First-principles data

* RbNdO2 in #166, 600 K: r2SCAN phonon frequency below which 50% of the heat is carried 82 cm-1, phonon frequency below which 90% of the heat is carried 174 cm-1
* SrCaGe in Pnma, electrons: r2SCAN + SOC (remark: The undoped crystal's own electrons and holes change the coefficient by 10 μV/K or more up to 10¹⁸ per cm³ at 900 K, and the second set's often at heavier doping and lower temperature too. Those values hang on the gap, and on giving electrons and holes the same relaxation time. r2SCAN usually makes a gap too narrow. HSE06 gives these bands a gap of 0.86 eV) (S²σ/τ)_max at T = 300 K subject to abs(S) ≥ 100 μV/K 3.2 ×10¹⁰ W/(m K² s), (S²σ/τ)_max at T = 600 K subject to abs(S) ≥ 100 μV/K 11 ×10¹⁰ W/(m K² s)